crystal & symmetry & method & formation energy per atom [eV/atom] \\
\hline
Mn2P2Sr & I4/mmm & DFT (r2SCAN) & -1.0 \\
Mg2ZnTe3 & Cc & DFT (r2SCAN) & -0.9 \\